Simulation summary

[r²SCAN] WSi₂ in I4/mmm, C11b phase, tensile loading in the [001] direction at a fixed hydrostatic pressure of −2 GPa, remaining stresses relaxed, stress and strain measured from the hydrostatically loaded crystal: σ_true (tension, ε = 1%) = 5.16 GPa, σ_true (tension, ε = 2.5%) = 12.1 GPa, σ_true (tension, ε = 5%) = 21.4 GPa, σ_true (tension, ε = 7.5%) = 28.2 GPa
[RPBE] CoSi₂ in Fm-3m, fluorite-type structure, in uniaxial strain normal to (110), lateral lattice held: σ_true (tension, ε = 1.2%) = 3.23 GPa, σ_true (tension, ε = 3%) = 7.77 GPa, σ_true (tension, ε = 6%) = 14.5 GPa, σ_true (tension, ε = 9%) = 19.2 GPa, σ_true (tension, ε = 12%) = 22.5 GPa
[GGA-PBEsol] MoSi₂ in I4/mmm, C11b crystal, one-dimensional strain along the normal to (001), laterally clamped: σ_true (tension, ε = 1.2%) = 5.97 GPa, σ_true (tension, ε = 3%) = 13.8 GPa, σ_true (tension, ε = 6%) = 23.6 GPa, σ_true (tension, ε = 9%) = 30.2 GPa
[RPBE] NiAl in Pm-3m, uniaxial strain ⊥ (100), zero transverse strain (remark: past the first instability in r2SCAN): σ_true (tension, ε = 39%) = 27.0 GPa, σ_true (tension, ε = 42%) = 27.6 GPa, σ_true (tension, ε = 45%) = 28.1 GPa, σ_true (tension, ε = 48%) = 28.5 GPa, σ_true (tension, ε = 51%) = 28.8 GPa, σ_true (tension, ε = 54%) = 28.9 GPa
[GGA-PBEsol] SiC in P6₃mc, 4H polytype, [10-10] uniaxial tension, all other stress components zero: σ_true (tension, ε = 15%) = 50.7 GPa, σ_true (tension, ε = 17.5%) = 52.9 GPa, σ_true (tension, ε = 20%) = 52.0 GPa, σ_true (tension, ε = 22.5%) = 44.8 GPa
[RPBE] Mo in Im-3m, uniaxial strain ⊥ (110), zero transverse strain (remark: past the first instability in r2SCAN): σ_true (tension, ε = 21%) = 39.5 GPa, σ_true (tension, ε = 24%) = 40.7 GPa, σ_true (tension, ε = 27%) = 41.1 GPa, σ_true (tension, ε = 30%) = 40.9 GPa, σ_true (tension, ε = 33%) = 40.4 GPa, σ_true (tension, ε = 36%) = 39.6 GPa
[GGA-PBEsol] GaN in P6₃mc, hexagonal wurtzite, one-dimensional strain perpendicular to (11-20), lateral cell dimensions kept constant: σ_true (tension, ε = 1.2%) = 4.04 GPa, σ_true (tension, ε = 3%) = 9.66 GPa, σ_true (tension, ε = 6%) = 17.9 GPa, σ_true (tension, ε = 9%) = 24.7 GPa, σ_true (tension, ε = 12%) = 30.1 GPa, σ_true (tension, ε = 15%) = 34.2 GPa
[GGA-PBEsol] TiN in Fm-3m, uniaxial tension along [111] superimposed on a constant hydrostatic pressure of 4 GPa, other stress components relaxed, stress and strain relative to the hydrostatic state: σ_true (tension, ε = 1%) = 4.53 GPa, σ_true (tension, ε = 2.5%) = 11.2 GPa, σ_true (tension, ε = 5%) = 21.9 GPa, σ_true (tension, ε = 7.5%) = 32.3 GPa, σ_true (tension, ε = 10%) = 42.3 GPa, σ_true (tension, ε = 12.5%) = 51.8 GPa